DFT results

An O atom (bonded to S) of intact adsorbed MeSO3H on dried amorphous SiO₂ surface with strained, exposed Si and a free OH density of 1.4 nm⁻² (areal coverage of 0.69 per square nanometer) was studied in HSE06 ΔSCF on r2SCAN+rVV10 geometries (remark: not checked against measurements; one small patch, and a learned potential made the glass; the surface is metastable, as it has a lower form; at best metastable, as a reacted form is lower), where its shift in oxygen 1s binding energy from that of oxygen bonded to sulfur in methanesulfonic acid vapor equals 0.52 eV.
An O atom (bonded to 4 Zr at 2.04 to 2.79 Å; 0.6 Å into the amorphous ZrO2 from the SiO2/ZrO2 interface nearest the channel's upper face) in a stack of ZrO2/SiO2 on Si(001) was studied in r2SCAN ΔSCF on HSE06 geometries (remark: atoms' shifts narrowly missed their lab check; one small model of the interface; a final state kept from drawing electrons into an empty level; includes this model's interface dipole), where its O 1s binding energy minus its mean inside the amorphous SiO₂ on the top side of the channel equals -1.09 eV.
An O atom (bonded to 2 Zn at 2.02 to 2.12 Å, 1 Hf at 2.10 Å and 1 In at 2.34 Å; 2.7 Å from the defect's centre; 1.0 Å into the amorphous InGaZn4O7 from the interface) at an O vacancy with added F (charge +1; 0.3 Å into the amorphous InGaZn4O7 from the interface) in a stack of all-amorphous HfO₂-on-InGaZn₄O₇ stack was studied in PBEsol ΔSCF on HSE06 geometries (remark: atoms' shifts narrowly missed their lab check; one small model of the interface), where its O 1s core-level shift (CLS) referenced to the same atom in the defect-free cell equals 0.43 eV, its initial-state contribution to the O 1s core-level shift relative to the same atom without the defect equals 0.47 eV and its O 1s chemical shift due to final-state effects, relative to the same atom in the defect-free system equals -0.04 eV.
A fluorine-for-oxygen substitution in cubic Sc₂O₃ (charge +1, atom: O with 4 Sc at 2.02 to 2.18 Å, 4.2 Å from the defect) was studied in HSE06 ΔSCF on r2SCAN geometries (remark: such values missed their lab check), where its ΔE_B(O 1s) relative to the perfect crystal equals 0.44 eV.
An O atom (neighbours Zn at 2.06 Å (which has 4 O), In at 2.11 Å (5 O), In at 2.13 Å (5 O), In at 2.15 Å (6 O); 2.65 Å from the defect) at an O vacancy holding one H (charge +1; as H on metal; the missing O was bonded to 3 In and 1 Zn; nearest metals Zn at 2.0 Å, In at 2.2 Å, In at 2.2 Å, In at 2.7 Å and Zn at 3.3 Å) in non-crystalline In-Zn oxide of metal composition In:Zn = 1:1 was studied in HSE06 ΔSCF on r2SCAN geometries (remark: not checked against measurements; a learned potential made the glass; without the cell's charged background, about 0.2 eV higher per unit of positive charge), where its O 1s BE shift vs. mean O BE of the defect-free film equals 0.34 eV.
An O atom (bonded to 4 Al at 1.78 to 2.11 Å; 5.4 Å into the amorphous Al2O3 from the interface) in a stack of amorphous Al₂O₃ on the (001) surface of bixbyite In₂O₃ was studied in HSE06 ΔSCF (remark: atoms' shifts narrowly missed their lab check; one small model of the interface; includes this model's interface dipole), where its core-level O 1s binding-energy shift (relative to the mean line inside the bixbyite In2O3) equals 0.87 eV.
Within PBEsol ΔSCF on r2SCAN+rVV10 geometries, an O atom (bonded to S, and to Ru of the surface; one of 2 alike) of intact adsorbed MeSO3H on adsorbate-free Ru (0001) facet (areal coverage of 0.99 per square nanometer) (remark: not checked against measurements; at best metastable, as a reacted form is lower) is found to have a core-level O 1s binding-energy shift (relative to O bonded to S in gaseous MeSO3H, after adding the adsorbate-free surface's work function) of -0.65 eV.
Within PBEsol ΔSCF on r2SCAN+rVV10 geometries, an O atom (in C9H21O3Ti; bonded to C and Ti, and to Hf of the surface; one of 2 alike) of the adsorbed product of the step O-H* + Ti(OiPr)4 → O-Ti(OiPr)3* + iPrOH on HfO₂(-111) (monoclinic, hydroxylated, 2.3 terminal OH nm⁻² + 2.3 bridging OH nm⁻²) (areal coverage of 0.76 per square nanometer) (remark: not checked against measurements; the product may have lower forms) is found to have a core-level O 1s binding-energy shift (relative to O bonded to C and Ti in gaseous Ti(OiPr)4) of -0.11 eV.
Within r2SCAN ΔSCF, an O atom (neighbours Zn at 2.00 Å (which has 5 O), In at 2.10 Å (5 O), In at 2.23 Å (5 O), In at 2.26 Å (6 O); 2.58 Å from the defect) at an O vacancy holding two H (charge 0; as two H on metals; the missing O was bonded to 3 In; nearest metals In at 2.0 Å, In at 2.2 Å, In at 2.3 Å, Ga at 3.0 Å and Zn at 3.1 Å) in a-In–Ga–Zn–O with cation ratio In:Ga:Zn = 4:2:3 (remark: not checked against measurements; a learned potential made the glass) is found to have an O 1s BE shift vs. mean O BE of the defect-free film of -0.60 eV.
Within HSE06 ΔSCF on r2SCAN geometries, an O atom (of a hydroxyl; neighbours Ga at 1.96 Å (which has 5 O), Zn at 2.21 Å (5 O); H at 0.966 Å; 0.97 Å from the defect) at interstitial H (charge -1; as a hydroxyl; nearest metals Ga at 2.4 Å, Zn at 2.6 Å, In at 2.9 Å, Zn at 3.0 Å and Zn at 3.0 Å) in a-In–Ga–Zn–O with cation ratio In:Ga:Zn = 1:3:2 (remark: a learned potential made the glass; metals trap two of the electrons, and in HSE06 such forms are almost never as stable as charge +1; includes a lasting rearrangement of the glass; without the cell's charged background, about 0.2 eV higher per unit of positive charge) is found to have an O 1s BE shift vs. mean O BE of the defect-free film of 0.44 eV.
Within HSE06 ΔSCF, an O atom (bonded to 2 Si at 1.64 to 1.66 Å with an angle of 134°; 2.7 Å from the defect's centre; 3.1 Å into the amorphous SiO2 from the interface) at an O vacancy (charge 0; 5.3 Å into the amorphous SiO2 from the interface) in a stack of SiO2 on Si(001) (remark: atoms' shifts narrowly missed their lab check; one small model of the interface) is found to have an O 1s core-level shift (CLS) referenced to the same atom in the defect-free cell of -0.33 eV.
An O atom (in CH3O3S; bonded to S; accepting an H bond from O; one of 2 alike) of reacted MeSO3H (split into CH3O3S (on Al) and H (on O)) on a-Al₂O₃ with OH coverage of 7.2 nm⁻² (areal coverage of 0.90 per square nanometer) was studied in PBEsol ΔSCF on r2SCAN+rVV10 geometries (remark: not checked against measurements; one small patch, and a learned potential made the glass; the surface is metastable, as it has a lower form; other products may be lower), where its shift in oxygen 1s binding energy from that of oxygen bonded to sulfur in methanesulfonic acid vapor equals -1.07 eV.